Calculated properties

Compound & Case & Functional & Remark & O 1s binding energy shift without final-state effects, relative to the O average in the defect-free film [eV] & ΔE$_B$(O 1s, initial state) with respect to the same site in the defect-free cell [eV] \\
\hline
reduced-density amorphous InGaZnO$_4$ (ρ = 5.24 g cm⁻³) & O atom (bonded to 1 In and 2 Ga; 3.07 Å from the defect) at interstitial H (charge -1; as H on metal; nearest metals In at 1.8 Å, In at 1.9 Å, Zn at 2.6 Å, Ga at 2.8 Å and In at 3.4 Å) & r2SCAN meta-GGA & not checked against measurements; a learned potential made the glass; usually not the lowest form at this charge; includes a lasting rearrangement of the glass; without the cell's charged background, about 0.2 eV higher per unit of positive charge; with the core hole its sign may differ & -0.62 & -0.02 \\
amorphous phase of In-Ga-Zn-O with 1:3:2 cation stoichiometry & O atom (bonded to 2 Ga and 1 Zn; 2.52 Å from the defect) at interstitial H (charge -1; as H on metal; nearest metals Ga at 1.6 Å, Zn at 1.8 Å, Ga at 3.0 Å, Ga at 3.3 Å and Zn at 3.4 Å) & r2SCAN meta-GGA & not checked against measurements; a learned potential made the glass; usually not the lowest form at this charge; without the cell's charged background, about 0.2 eV higher per unit of positive charge; with the core hole its sign may differ & -0.29 & -0.14 \\
amorphous phase of In-Ga-Zn-O with 4:2:3 cation stoichiometry & O atom (bonded to 3 In and 1 Ga; 3.17 Å from the defect) at an O vacancy holding one H (charge -1; as H on metal; the missing O was bonded to 2 In and 1 Ga; nearest metals In at 1.9 Å, In at 2.1 Å, Ga at 2.9 Å, In at 3.1 Å and Ga at 3.2 Å) & r2SCAN meta-GGA & not checked against measurements; a learned potential made the glass; it may ionize in a larger cell; metals trap two of the electrons, and in HSE06 such forms are almost never as stable as charge +1; includes a lasting rearrangement of the glass; without the cell's charged background, about 0.2 eV higher per unit of positive charge; with the core hole its sign may differ & -0.26 & -0.68 \\